Calculated properties

Q: What does HSE06@PBE give for a sheet of YCl3 (-0.75% biaxial strain in its plane)?
A: The electron affinity is 2.7 eV.

Task: estimate the DFT-r2SCAN result for a 2D slab of ordered AlTe₀.₅Se₀.₅ (remark: doubtful).
Answer: electron affinity 3.6 eV

Q: What does DFT-HSE06 give for a 2D slab of GeTe?
A: The electron affinity is 3.3 eV.

Task: estimate the rVV10 result for a 2D slab of Ga₂AlIn₃Se₆ (biaxial in-plane strain ε = +2.4%) (remark: doubtful).
Answer: electron affinity 5.0 eV

Q: What does DFT-PBEsol give for a 2D slab of MoTe₂?
A: The electron affinity is 3.7 eV.

Task: estimate the DFT (LDA) result for a 2D slab of NbOI₂ (remark: doubtful).
Answer: electron affinity 4.8 eV

Task: estimate the PBE0@PBE result for a 2D slab of ordered Bi₂S₁.₅Se₁.₅.
Answer: electron affinity 4.8 eV

Q: What does DFT-r2SCAN give for a 2D slab of Sn₃ZrS₈?
A: The electron affinity is 5.9 eV.

Task: estimate the DFT-r2SCAN result for a 2D slab of ordered PbS₀.₅Se₀.₅ (uniaxial strain εyy = +1%, y in-plane and ⊥ shortest lattice vector) (remark: doubtful).
Answer: electron affinity 2.7 eV

Task: estimate the HSE06@PBE result for a sheet of W3Se5S (+2% biaxial strain in its plane) (remark: doubtful).
Answer: electron affinity 3.3 eV

Q: What does PBE0@PBE give for a 2D slab of Ga₄Te₂SeS (remark: doubtful)?
A: The electron affinity is 3.2 eV.

Task: estimate the DFT-HSE06 result for a 2D slab of BiSb₃Te₆.
Answer: electron affinity 4.2 eV

Task: estimate the DFT-PBE result for a 2D slab of SnSSe (remark: doubtful).
Answer: electron affinity 5.2 eV

Q: What does DFT-PBEsol give for a sheet of MnCl2 (remark: not the ground state)?
A: The electron affinity is 4.6 eV.

Q: What does DFT-PBE give for a 2D slab of Ga₃In₃Se₂STe₃ (remark: doubtful)?
A: The electron affinity is 4.2 eV.

Q: What does DFT (LDA) give for a 2D slab of InBiBr₆ (biaxial in-plane strain ε = +1.2%)?
A: The electron affinity is 4.2 eV.

Task: estimate the TPSS result for a 2D slab of ordered W₀.₅Mo₀.₅S₂ (biaxial in-plane strain ε = +2.25%).
Answer: electron affinity 4.4 eV

Task: estimate the PBE0@PBE result for a 2D slab of MoSe₂.
Answer: electron affinity 3.1 eV

Q: What does DFT-r2SCAN give for a 2D slab of MgSnO₂ (uniaxial strain εxx = +3%, x ∥ shortest lattice vector) (remark: doubtful)?
A: The electron affinity is 0.9 eV.

Task: estimate the optB86b-vdW result for a 2D slab of PbSn₃O₄ (+1.6% in-plane uniaxial strain perpendicular to the shortest lattice vector, other dimensions fixed) (remark: doubtful).
Answer: electron affinity 3.0 eV

Q: What does WC give for a sheet of HfSn2S5Se (+1.2% biaxial strain in its plane) (remark: doubtful)?
A: The electron affinity is 5.7 eV.

Task: estimate the DFT-PBEsol result for a 2D slab of Sn₂Hf₂TeS₃Se₄ (biaxial in-plane strain ε = +1%).
Answer: electron affinity 5.7 eV

Q: What does PBE0@PBE give for a 2D slab of InBi₂SbS₆ (remark: doubtful)?
A: The electron affinity is 4.6 eV.

Q: What does DFT (LDA) give for a 2D slab of GeSnS₂Se₂ (uniaxial strain εxx = +1.2%, x ∥ shortest lattice vector)?
A: The electron affinity is 5.9 eV.